{"compound": "near-interfacial Si-site C in the SiO2/4H-SiC(1-100) system", "system": "distance to interface 1: 2.0 Å, within 4H-SiC, site coordination: 4 C", "method": "HSE", "remark": "one site in one model; shallow levels aren't counted", "q(EF = E_VBM), 4H-SiC [e]": 1, "stable defect charge in the n-type limit (EF = E_CBM) of 4H-SiC [e]": -1}
{"compound": "dangling bond of C3≡Si• type near the Al2O3/4H-SiC(0001) interface", "system": "depth 0.9 Å in the 4H-SiC, Al2O3 on Si-face (0001), interface 1", "method": "HSE", "remark": "one site in one model; shallow levels aren't counted", "q(EF = E_VBM), 4H-SiC [e]": 1, "stable defect charge in the n-type limit (EF = E_CBM) of 4H-SiC [e]": -1}